Simulation summary

When tetragonal Ba2Sc5In3O2 in I4/mmm is calculated with r2SCAN, the shear elastic modulus is 31 GPa and the elastic modulus is 75 GPa.
When BaSr2Sc6Zr6Sb6S3 in Pmmn is calculated with r2SCAN, the enthalpy of formation is -1.21 eV per atom.